DFT results

Calculations on O* on Rh(211) with 5.6 pre-adsorbed O* per nm² (supercell area of 1.78 nm²) with rev-vdW-DF2 (remark: the layer rearranges into a higher form than its reference, and a lower one may exist) yield a shortest bond from adsorbate O to surface Rh of 1.93 Å. With HSE06 on r²SCAN+rVV10 geometries, we obtain for vacancy-compensated Sr-doped ZrO2 in the antipolar Pbca structure, 6.25% Sr on cation sites, 3.12% V_O on O sites (+2% biaxial strain relative to the polar phase's (001) plane, lowest-energy orientation for this phase, one Zr30Sr2O62 SQS cell) (remark: not checked against measurements) a theoretical band gap (counting any defect levels) of 5.35 eV. With PBEsol on HSE06 geometries, we obtain for Ge on C's site next to Mg on C's site in C [Fd-3m] (charge -1, spin 1/2, about Cs symmetry, nucleus: C with 4 C at 1.52 to 1.55 Å, 4.27 Å from the atom with the most spin) an isotropic ¹³C hyperfine coupling a of 21.9 MHz, an axial ¹³C hyperfine coupling b (A∥ = a + 2b) of 1.07 MHz and a net spin on the atom (in its Voronoi cell) of 0.013 electrons. Calculations on the reaction SiH2Cl* → SiH2* + Cl* (decomposition of an adsorbed fragment; the group's Cl moves to a surface Si atom that is three or more bonds from its site, and its Si atom bonds to a surface Si atom that is two bonds from its site) at the two atoms of one dimer (Si-SiH2Cl and Si-Cl) on otherwise clean Si(001)-2×1 with in-plane strain ε∥ = +3.0% (2.51 nm² supercell) with r²SCAN+rVV10 (remark: this method missed its lab check on barriers; a bare dimer is flat rather than buckled in some state; on this stretched face a flat dimer may be lower; the path was followed in a higher electronic state; the reference surface relaxed to a lower form) yield an activation barrier of 0.79 eV. With rev-vdW-DF2, we obtain for the reaction MoCp(CO)2* → Mo(CO)2* + (Cp)* on Mo(110) precovered with 11.4 O per nm² (1.75 nm² cell) (remark: this method missed its lab check on clean surfaces' barriers; the layer has a lower arrangement that the search missed; the barrier may be far too high, as the path may not begin at the reactant's lowest pose; the surface itself rearranges; the layer rearranges into a higher form than its reference, and a lower one may exist; the saddle is mainly another motion than the bond's breaking) an activation barrier from the adsorbed reactant of 3.18 eV. With r²SCAN on r²SCAN+rVV10 geometries, we obtain for the reaction Nb-O + NH3 → Nb-NH2 + H-O of one molecule with one Nb-O bond in amorphous Nb2O5 (at one 1.86 Å bond picked for a low product, with the attacked Nb bonded to 5 O, and the leaving O to 2 Nb at an angle of 110° to the bond) (remark: barely checked against measurements; a learned potential made the glass; other bonds change too; probably about 0.2 eV too low, to judge by coupled cluster on molecules; the search is unsure in glasses with a metal; the attacked bond doesn't fully break; counted from a lower form of the glass) a transition-state energy (relative to the free gas and the empty glass) of 0.49 eV. With r²SCAN on HSE06 geometries, we obtain for a substitutional iridium impurity at the gallium site (Ir_Ga) in gallium nitride (charge -1, spin 3/2, about C3v symmetry, nucleus: N with 3 Ga at 1.90 Å and 1 Ir at 2.11 Å, 2.11 Å from the atom with the most spin) a quadrupole coupling eQVzz/h of ¹⁴N of 0.07 MHz and a net spin on the atom (in its Voronoi cell) of 0.158 electrons. With ωB97X-D3(BJ), we obtain for the transition state of the gas-phase protolysis MoH2Cp2 + CH3CH(CH3)OH → MoH(CH3CH(CH3)O)Cp2 + H2 (singlet path) a magnitude of the imaginary frequency of 1228 cm-1, a Mo-H distance (additional bond between the two reactants) of 2.42 Å, a Mo-H Mayer bond order (additional bond between the two reactants) of 0.14 and a total Hirshfeld charge on the first reactant's atoms of 0.32 e. With r²SCAN+rVV10, we obtain for a Pca2_1 Hf0.5Zr0.5O2 (101) slab in vacuum (8 cation layers) (c as the polar axis, Hf layers alternating with Zr layers, 37 Å² surface cell with 4 H2O added to each side and 1 H⁺ removed from the positive side and placed on the negative side) (remark: not checked against measurements; the bare film is only metastable; some molecules are loosely bound and turn easily; sensitive to the arrangement of H) a change in ionisation energy from the bare film (from the bulk band edge, mean of both faces) of -1.03 eV. Calculations on an O atom (bonded to 2 Ga and 1 Zn; to 2 Ga and 2 Zn without the defect; 4.00 Å from the defect) at interstitial H (charge -1; as H on metal; nearest metals Zn at 1.6 Å, Zn at 1.7 Å, Ga at 2.8 Å, Ga at 3.3 Å and Zn at 3.4 Å) in Ga-Zn-O in the amorphous phase (Ga:Zn at. ratio 1:1) with r2SCAN meta-GGA (remark: such values missed their lab check; a learned potential made the glass; usually not the lowest form at this charge; includes a lasting rearrangement of the glass) yield a quadrupole coupling C_Q of ¹⁷O of 5.66 MHz and a field-gradient asymmetry η of 0.42. Calculations on an O atom (neighbours Ga at 1.96 Å (which has 4 O), Ga at 2.00 Å (4 O), In at 2.15 Å (5 O), In at 2.23 Å (6 O); 2.98 Å from the defect) at an O vacancy (charge +2; the missing O was bonded to 1 In and 2 Ga; nearest metals In at 2.2 Å, Ga at 2.4 Å, Ga at 2.8 Å, In at 2.9 Å and In at 3.4 Å) in In-Ga-O in the amorphous phase (In:Ga at. ratio 1:1) (1 eV broadening, energies calibrated against the measured ZnO peak) with r²SCAN with a full core hole (remark: such values missed their lab check; a learned potential made the glass; includes a lasting rearrangement of the glass) yield an onset of the O K-edge absorption (where the cross-section reaches 0.25 Mb) of 532.67 eV, a centroid of the O K-edge absorption (over 528 to 548 eV) of 538.54 eV, a peak energy of the O K-edge absorption (1st of 2 peaks) of 534.2 eV and a peak energy of the O K-edge absorption (2nd of 2 peaks) of 539.8 eV. With r²SCAN with semicore states, we obtain for an O atom (bonded to 3 In and 1 Ga at 1.92 to 2.25 Å) in In-Ga-O in the amorphous phase (In:Ga at. ratio 2:1) (no defects, quench #7) (remark: such values missed their lab check; a learned potential made the glass) a quadrupole coupling C_Q of ¹⁷O of -1.82 MHz. With r2SCAN meta-GGA, we obtain for a Ga dangling bond (backed by three N) with Si in place of the Ga near the interface of HfO2 on GaN(0001) (0.7 Å from the HfO2/Ga-face GaN(0001) interface (interface 1), on the GaN side) (remark: one site in one model; shallow levels aren't counted) a stable charge with the Fermi level at the VBM of GaN of 2 e and a stable charge with the Fermi level at the CBM of GaN of 0.00 e. Calculations on Al(OH)F(H2O)–OAl(OH)2(H2O) + H2O (aqueous Al–O cleavage, Al2O3 cluster model) (hydrolysis pathway, in pure water, 3 extra water molecules treated explicitly) with r²SCAN-D4/SMD//B3LYP-D4 (remark: this method missed its lab check; the metal has fewer neighbors than in many solids, so may react far more easily than its film; the metal may hold too few waters; ωB97M-V's barriers on metals are below measured ones; forms with a further bridge, which can be much lower, were left out) yield a Gibbs energy barrier at 25 °C (largest rise from the reactants or any minimum reached first) of 40.8 kJ/mol and a log10 of the Eyring rate per bond in s⁻¹ (25 °C, in pure water) of 5.6. With HSE06 hybrid DFT, we obtain for a substitutional tantalum impurity at the zinc site (Ta_Zn) in ordered Mg0.25Zn0.75Se [P-43m] (atomically ordered alloy) (remark: spin-orbit coupling matters here, and is left out; less sure for a partly filled d or f shell; the host's gap may be too narrow) a transition level above valence band (+3/+2) of 0.51 eV, a transition level below conduction band (+3/+2) of 2.13 eV, a transition level above valence band (+2/+1) of 1.10 eV, a transition level below conduction band (+2/+1) of 1.54 eV, a transition level above valence band (+1/0) of 2.61 eV and a transition level below conduction band (+1/0) of 0.03 eV. With r²SCAN+rVV10, we obtain for individual Na atom on a free-standing 1H-MoSe2 membrane with a hole of one Mo atom and the six Se atoms bonded to it (remark: not checked against measurements; the empty opening is metastable; leaving the opening costs more) a barrier to pass through the sheet from where it lands of 0.34 eV and a barrier to pass through the sheet from its deepest site of 0.36 eV. Calculations on TaF5/Si-terminated TaSi2(10-12) with an Ta precoverage of 17.7 nm⁻² (supercell area of 1.53 nm²) with rev-vdW-DF2 (remark: an adsorbed state may be short-lived; the layer has a lower arrangement that the search missed) yield a net Bader charge on the adsorbate of -1.77 e, a work function change on adsorption of 0.25 eV and a highest harmonic wavenumber of the adsorbate of 609 cm-1. Calculations on a substitutional tellurium impurity at the sulfur site (Te_S) in ordered GeSe0.75S0.25 [P-1] (ordered alloy, chemical potentials referenced to the elemental phases) with r²SCAN+rVV10 with HSE06 band edges (remark: not checked against measurements) yield a formation energy with Fermi level in mid gap of 0.65 eV and a most stable charge with Fermi level in mid gap of 0.00 e. With LAK with a full core hole on r²SCAN geometries, we obtain for an O atom (neighbours Ga at 1.82 Å (which has 4 O), In at 2.11 Å (5 O), In at 2.18 Å (5 O); 3.09 Å from the defect) at an O vacancy (charge 0; the missing O was bonded to 2 In and 1 Ga; nearest metals Zn at 1.5 Å, Ga at 1.8 Å, In at 2.2 Å, In at 2.4 Å and In at 3.7 Å) in non-crystalline In–Ga–Zn oxide with [In]:[Ga]:[Zn] = 1:2:1 (1 eV broadening, energies calibrated against the measured ZnO peak) (remark: not checked against measurements; a learned potential made the glass) a peak cross-section of the O K-edge absorption (1st of 2 peaks) of 1.04 Mb and a peak cross-section of the O K-edge absorption (2nd of 2 peaks) of 0.99 Mb. Calculations on a substitutional yttrium impurity at the indium site (Y_In) in indium nitride (neutral, defect concentration 1 × 10²⁰ cm⁻³) with HSE06 (partly with r²SCAN force constants) + T-matrix and Boltzmann transport (remark: the same calculation in r2SCAN missed its lab check) yield a mean phonon-defect scattering rate from the mass change alone (0.5 THz) of 0.00091 ns⁻¹, a mean phonon-defect scattering rate from the mass change alone (1 THz) of 0.015 ns⁻¹, a mean phonon-defect scattering rate from the mass change alone (1.5 THz) of 0.078 ns⁻¹, a mean phonon-defect scattering rate from the mass change alone (2 THz) of 0.28 ns⁻¹, a mean phonon-defect scattering rate from the mass change alone (3 THz) of 3.5 ns⁻¹ and a mean phonon-defect scattering rate from the mass change alone (4 THz) of 7.1 ns⁻¹. With r2SCAN meta-GGA, we obtain for an O atom (neighbours Ga at 1.84 Å (which has 4 O), Ga at 1.95 Å (4 O), Ga at 2.09 Å (4 O); 1.99 Å from the defect) at an O vacancy (charge +2; the missing O was bonded to 3 Ga; nearest metals Ga at 1.7 Å, Ga at 2.4 Å, Ga at 2.7 Å, Ga at 2.9 Å and Ga at 3.2 Å) in Ga-Zn-O in the amorphous phase (Ga:Zn at. ratio 5:1) (remark: such values missed their lab check; a learned potential made the glass) a quadrupole coupling C_Q of ¹⁷O of 6.47 MHz and a field-gradient asymmetry η of 0.58. With r2SCAN meta-GGA, we obtain for a Ga atom (bonded to 4 O; 3.25 Å from the defect) at an O vacancy (charge +2; the missing O was bonded to 1 In and 2 Ga; nearest metals Ga at 2.0 Å, Ga at 2.1 Å, In at 2.2 Å, Ga at 3.3 Å and Ga at 3.5 Å) in In-Ga-O in the amorphous phase (In:Ga at. ratio 1:2) (remark: such values missed their lab check; a learned potential made the glass) a quadrupole coupling C_Q of ⁷¹Ga of 16.0 MHz and a field-gradient asymmetry η of 0.27. Calculations on the gas-phase dissociative ionization e⁻ + SbH2(NEt2) → SbH2⁺ + NEt2 + 2 e⁻ with ωB97M-V//ωB97X-D3(BJ) (remark: not checked against measurements) yield a thermochemical threshold energy at 0 K of 10.59 eV. With harmonic transition-state theory on optB88-vdW//rev-vdW-DF2, we obtain for Si(CH3)3(N(C(CH3)(NCH3))(CH3))* → Si(CH3)2(N(C(CH3)(NCH3))(CH3))* + CH3* on the Ni(111) surface (remark: the same calculation in rev-vdW-DF2 missed its lab check on barriers) a log10 of the forward rate constant in s⁻¹ (200 °C) of 3.0, a log10 of the forward rate constant in s⁻¹ (300 °C) of 4.6, a log10 of the forward rate constant in s⁻¹ (400 °C) of 5.8, a log10 of the backward rate constant in s⁻¹ (300 °C, per site at unit coverages) of -2.5 and a log10 of the reaction probability per collision from the gas (300 °C) of -3.6.